DFT results

| Crystal | Space group | Case | Method | Remark | Result |
|---|---|---|---|---|---|
| Ge2Si | C2 | V_Ge⁰ (site 4 of 4), Si-rich limit, 24-atom supercell | DFT (PBEsol) | - | energy of formation 2.61 eV |
| V8Zn | I4/mmm | - | r2SCAN meta-GGA | - | cell length a 8.825 Å; cell parameter along the c axis 3.082 Å |
| CsScUSe5 | Cmcm | - | PBEsol+SOC | - | DOS within ~0.4 eV of E_F 0.734 states/eV per atom; maximum atom-resolved spin moment 1.644 Bohr magnetons; magnitude of the largest atomic orbital magnetic moment 2.824 Bohr magnetons |
| Sc6WSi7 | P-1 | dopants close together | HSE06 hybrid DFT | doubtful: the average over energy may be far from the value at the Fermi level itself, and can even change the other way | DOS within ~0.4 eV of E_F 0.362 states/eV per atom |
| Nb3CN2 (001) surface | Immm | 18.8-Å-thick slab | AM05 | - | DOS within ~0.2 eV of E_F 0.432 states/eV per atom |
| Cs2SnCl6 | P-3m1 | neutral Sn interstitial, 27-atom cell, from the pure elements | DFT (PBEsol) | - | energy of formation -0.04 eV |
| shcherbinaite (divanadium pentoxide) | - | (100) surface plane, 3.5-Å-thick slab | vdW-DF3-opt2 | - | VBM depth below vacuum 7.87 eV |
| PdAuO2 | P63/mmc | Ga_Au, on 1 of 8 sublattice sites | PET-OMat-S (machine-learned potential) | - | substitution energy E_sub -1.19 eV |
| Hf4AuZnN2 (11-20) surface | P-6m2 | 8.0-Å-thick slab | DFT (PBEsol) | - | surface energy per unit area 2.02 J m⁻² |
| RhSn4 (101) surface | P4/nbm | 8.5-Å-thick slab | DFT-LDA | - | DOS within ~0.2 eV of E_F 0.452 states/eV per atom |
| SrSeO3 (strontium selenite) | P21/m | (100) surface plane, 4.2-Å-thick slab | DFT-LDA | - | VBM depth below vacuum 5.81 eV |
| VRuCoGa | P4mm | neutral vanadium-on-ruthenium antisite, 32 atoms per supercell, pure elements as reference | PET-OMat-S (machine-learned potential) | - | energy of formation 0.48 eV |
| La2I5 | P21/m | (010) surface, 8.6 Å film | r2SCAN meta-GGA | - | mean distance to the closest neighbouring atom 3.159 Å; vertical distance between the film's topmost and bottommost nuclei 7.470 Å; min. internuclear distance 3.063 Å |
| K3LaBr6 | R-3 | - | PET-OMat-S (machine-learned potential) | - | lowest zone-center optical phonon frequency (negative if imaginary) 22.67 cm^-1 |
| A15 V3Ge | - | Mn_V, on 1 of 24 sublattice sites | TM | - | DOS within ~0.4 eV of E_F 1.174 states/eV per atom |
| TaMo15 | Pm-3m | W_Mo (site 2 of 4), on 1 of 30 sublattice sites | HSE06 hybrid DFT | - | DOS within ~0.4 eV of E_F 0.418 states/eV per atom |
| YZn4Ga2 (110) surface | Cmmm | 11.6-Å-thick slab | r2SCAN meta-GGA | - | electron work function 4.50 eV |
| CsGaCl3 (010) surface | P-1 | 13.3-Å-thick slab | DFT (PBEsol) | - | surface energy per unit area 0.09 J m⁻² |
| CdAl4P4Se | R3m | V_P⁰ (site 2 of 4), 40-atom supercell | HISS | doubtful | theoretical widest band gap in the vicinity of the Fermi level 0.990 eV; total magnetization of the cell 0.500 Bohr magnetons; maximum atom-resolved spin moment 0.054 Bohr magnetons |
| Ti6Ga2O | Fm-3m | V_Ga⁰, 36-atom supercell | r2SCAN meta-GGA | doubtful: the moment doesn't fit the electron count, so bands are partly filled on this k-mesh | theoretical gap between the highest occupied and lowest unoccupied levels 0.000 eV |
| Nb2V5Mo5 | C2/m | - | DFT (PBEsol) | - | DOS within ~0.4 eV of E_F 0.914 states/eV per atom |
| Ca2Pt2SiGe | P21 | - | BEEF-vdW | - | mean atomic volume 22.6 Å³/atom |
| Bi2Te3-type In2Te3 | R-3m | Na substituting for In, 1 in 14 | DFT-LDA | doubtful: it includes the strain energy of another functional's geometry | substitution energy E_sub 0.24 eV |
| Y6PAs5 | C2/m | - | r2SCAN meta-GGA | - | cell length a 7.106 Å; unit-cell parameter b 12.31 Å; cell parameter along the c axis 7.106 Å |
| Zr2Pd9Ge | P4/mmm | Sc_Zr, on 1 of 4 sublattice sites | r2SCAN meta-GGA | - | substitution energy E_sub -0.40 eV |
| Zn2Al7 (10-10) surface | P-31m | 8.5-Å-thick slab | HISS | doubtful: it includes the strain energy of another functional's geometry | surface energy per unit area 0.94 J m⁻² |
| LaRh2P2 (100) surface | I4/mmm | 8.3-Å-thick slab | DFT (PBEsol) | - | surface energy per unit area 1.56 J m⁻² |
| In2Al3P5 (11-20) surface | R3m | 4.0-Å-thick slab | HSEsol | - | theoretical electronic band gap 2.79 eV |
| Zr2Sn2S7Se | Pm | - | HSE06+D3 | - | theoretical E_g (direct) 0.947 eV |
| MgY3N | Pm-3m | neutral Mg-on-Y antisite, 40-atom cell, from the pure elements | DFT-LDA | doubtful: it includes the strain energy of another functional's geometry | energy of formation 1.18 eV |
| Zr6O11 | Pmm2 | Nb substituting for Zr (site 3 of 6), 16.7% Nb | r2SCAN+rVV10 | - | theoretical widest band gap in the vicinity of the Fermi level 2.362 eV; theoretical gap between the highest occupied and lowest unoccupied levels 0.124 eV |
| Au3GaSn (010) surface | P21/m | 8.4-Å-thick slab | r2SCAN meta-GGA | - | DOS within ~0.2 eV of E_F 0.343 states/eV per atom |